First-principles data

hydroxylated m-HfO₂(1̄11) slab with 2.3 singly coordinated and 2.3 bridge-bonded OH groups per nm² of surface, surface Hf atom (bonded to 6 O, and to I of the adsorbate; 1.8 Å below the adsorbate-free surface's top heavy atom; one of 3 alike) beside reacted HfI4 (split into HfI3 (on Hf and O) and I (on Hf)), coverage = 0.76/nm2 / r2SCAN ΔSCF on r2SCAN+rVV10 geometries (remark: its lab check passed, but had no case like this; its calibration, in a metal, may not carry over; other products may be lower; less sure for a transition metal in a compound) / Hf 4f7/2 binding energy (referenced to the vacuum level of the adsorbate-free surface, calibrated to one measured line): 21.40 eV
amorphous In-Ga-Zn oxide (In:Ga:Zn = 4:2:3), Ga atom (bonded to 4 O; 3.18 Å from the defect) at an O vacancy holding one H (charge +1; as H on metal; the missing O was bonded to 2 In and 1 Ga; nearest metals Ga at 1.6 Å, In at 2.1 Å, In at 2.9 Å, In at 3.1 Å and Ga at 3.2 Å) / LAK on r2SCAN geometries (remark: such values missed their lab check; a learned potential made the glass) / ⁷¹Ga quadrupolar coupling constant C_Q: 14.8 MHz
bare Ru(0001), trimethylaluminium adsorbed on a full inhibitor layer of butanethiol (bound by BuSH → C4H9S* + ½ H2; 5.7 per nm²), less one molecule per cell,, 1.57 nm² cell, gas at 10 Pa / transition-state theory on r2SCAN+rVV10 (remark: not checked against measurements; with estimated vibrations) / log10 of the fractional coverage of physisorbed or chemisorbed intact molecules in equilibrium with the gas at 250 °C, not counting reactions: -8.5
F-loss channel forming Ru(CO)⁻ in DEA to gaseous RuF(CO) / r2SCAN-D4//ωB97X-D3(BJ) (remark: not checked against measurements) / 0 K thermochemical threshold energy: 3.22 eV
bare W(110), surface W atom (bonded to 10 W, and to C of the adsorbate; 0.1 Å above the adsorbate-free surface's top heavy atom) beside intact adsorbed MeCHO, coverage 0.88 per nm² / r2SCAN+rVV10 / smallest bonded W–W distance: 2.73 Å / largest bond length d(W–W): 3.18 Å / substrate–adsorbate bond distance d(W–C): 2.44 Å
amorphous SiO₂ surface bearing 4.1 OH groups per nm², reaction Ru(chd)(CO)3 → Ru(chd)(CO)2* + CO (Ru(chd)(CO)3 = tricarbonyl(1,3-cyclohexadiene)ruthenium) at a full inhibitor layer of (dimethylamino)trimethylsilane (bound by SiMe3(NMe2) + H* → SiC3H9* + C2H7N; 2.8 per nm²), less one molecule per cell,, supercell area 1.45 nm², p_gas = 10 Pa / transition-state theory on ωB97M-V//r2SCAN+rVV10 (remark: not checked against measurements; a product has no bond to the surface, and might desorb; one patch of a glass that a learned potential made; the slab has a lower form; with estimated vibrations) / log kb (base 10, backward reaction, s⁻¹) at 250 °C: 10.6 / Ea,des of the gaseous product at 250 °C (Arrhenius): 0.20 eV / base-10 logarithm of the product desorption rate constant in s⁻¹ at 250 °C: 11.5
clean Si(001)-(2×1), reaction SiH3CH3(g) → SiH2CH3* + H* (dissociative adsorption) at the two atoms of one dimer (bare Ge and bare Ge), cell cross-section 2.36 nm² parallel to the surface / r2SCAN+rVV10 / product-state bond length of the newly formed Si–Ge bond: 2.38 Å / product-state bond length of the newly formed H–Ge bond: 1.54 Å
gas-phase dissociation GeMe2I → GeMeI + CH3 / r2SCAN-D4//ωB97X-D3(BJ) (remark: not checked against measurements) / bond dissociation energy D_0: 1.73 eV
amorphous In-Zn oxide (In:Zn = 1:5), Zn atom (bonded to 5 O; 3.51 Å from the defect) at interstitial H (charge +1; as a hydroxyl; nearest metals Zn at 2.4 Å, Zn at 2.5 Å, Zn at 2.5 Å, Zn at 2.6 Å and Zn at 2.7 Å) / r2SCAN meta-GGA (remark: not checked against measurements; a learned potential made the glass; includes a lasting rearrangement of the glass; without the cell's charged background, about 0.2 eV higher per unit of positive charge; with the core hole its sign may differ) / Zn 1s binding energy shift in the initial-state approximation, relative to the Zn mean in the pristine film: -0.19 eV / initial-state Zn 1s core-level binding energy shift relative to the same atom in the defect-free structure: 0.09 eV
Se migration in bulk fcc Ag / DFT (PBEsol) (remark: the same calculation in r2SCAN missed its lab check) / total activation energy for diffusion: 1.47 eV
β-phase Si₃N₄(0001) (areal densities: OH 6.0 nm⁻², NH 6.0 nm⁻²), ordered monolayer of the silanetriol C11H26O3Si (O-H* + R-Si(OH)3 → O-Si(OH)2R* + H2O, R = undecyl), 4 molecules/nm², 2 per cell / BEEF-vdW on rev-vdW-DF2 geometries (remark: this kind of calculation missed its lab check; such changes were mostly too negative; the silanes aren't cross-linked) / surface-dipole contribution to the work function change on coating (vacuum-level step, no band bending): -1.62 eV
gas-phase electron–TaHCl₄ collision process yielding the TaHCl₃⁺ fragment ion, a neutral Cl atom and 2 free electrons / r2SCAN-D4//ωB97X-D3(BJ) (remark: not checked against measurements) / 0 K thermochemical threshold energy: 11.39 eV